Task: estimate the PBE+D3(BJ) result for trigonal ordered WS1.5Te0.5 in P3m1, no. 156 (-1.2% uniaxial deformation along [1-100]) (remark: doubtful).
Answer: CBM effective mass 0.51 mₑ

Q: What does DFT-PBE give for monoclinic ordered Hg0.5Zn0.5S in Cm, no. 8?
A: The CBM effective mass is 0.07 mₑ.

Q: What does LAK give for rhombohedral AlInO3 in R3c, no. 161?
A: The CBM effective mass is 0.32 mₑ.

Task: estimate the PBE+D3 result for monoclinic ordered Mg0.5Zn0.5O in C2/m, no. 12.
Answer: CBM effective mass 0.27 mₑ

Q: What does DFT (r2SCAN) give for tetragonal ordered Sn0.2Si0.8C in I-4m2, no. 119 ([100]–[001] shear strain: +5.4%)?
A: The CBM effective mass is 0.30 mₑ.

Q: What does DFT (LDA) give for WMoS3Se in P3m1 (+2.4% biaxial strain in the (0001) plane)?
A: The CBM effective mass is 0.36 mₑ.

Task: estimate the rev-vdW-DF2 result for h-BN in P63/mmc, no. 194 (+2% strain along [11-20], no Poisson relaxation).
Answer: CBM effective mass 0.53 mₑ

Q: What does optB88-vdW give for ZrCl4 in P2/c (-3% uniaxial strain along [100]) (remark: doubtful)?
A: The CBM effective mass is 2.54 mₑ.